First-principles data

| formula | space group | system | functional | remark | result |
|---|---|---|---|---|---|
| CsVI3(10-10) surface | P63/mmc | t_film = 6.9 Å | HSE06 | not the ground state | conduction band minimum below the vacuum level 1.65 eV |
| Mg2TaPd9 | P4/mmm | neutral Pd vacancy (site 4 of 4), 24-atom cell | r2SCAN | - | average outward movement of the atoms coordinating the defect site -0.036 Å; maximum host-atom displacement 0.147 Å |
| YHOSe | P21/m | - | MACE-MPA-0 (machine-learned potential) | - | cell volume per atom 17.2 Å³ per atom |
| Sr4Ca2SnGeTe8 | C2/m | - | SG4 | doubtful: it includes the strain energy of another functional's geometry | energy relative to the composition-weighted average of Sr2CaSnTe4 and Sr2CaGeTe4 in their P2/m forms 2.202 meV atom⁻¹ |